Calculations on one Li atom on free-standing monolayer 1H-NbS2 with two S vacancies, one in each face and as close as they can be (at the transition state for passing through) with rev-vdW-DF2 yield an E_def of the sheet of 2.16 eV. With r²SCAN, we obtain for the (100) surface of Si (space group Fd-3m) (19.0 Å slab, cut between atomic planes 1.36 Å apart, reconstructed in a cell of 7.69 × 7.69 Å) (remark: may be a surface state) a binding energy of the highest occupied state relative to the vacuum level of 5.23 eV. Calculations on an In atom (with a share of the trapped electrons; neighbours O at 2.21, 2.25, 2.28, 2.28 and 2.35 Å; nearest metal Ga at 2.81 Å; 1.78 Å from the defect) at an O vacancy (charge 0; the missing O was bonded to 2 In and 1 Ga; nearest metals Ga at 1.6 Å, In at 1.8 Å, In at 2.4 Å, Ga at 3.3 Å and Zn at 3.4 Å) in InGaZnO4 (amorphous, quench rate = 3 K/ps) with r2SCAN ΔSCF (remark: not checked against measurements; a learned potential made the glass) yield an In 3d chemical shift in binding energy, referenced to the average of all In sites in the defect-free film of -0.24 eV. With B3LYP-D4/C-PCM with no outer waters, we obtain for aqueous [CeCl(H2O)7]³⁺ (square antiprismatic, singlet) a Ce–Cl bond length of 2.592 Å, a length of the shortest Ce–OH₂ bond of 2.421 Å and a length of the longest cerium–water bond of 2.461 Å.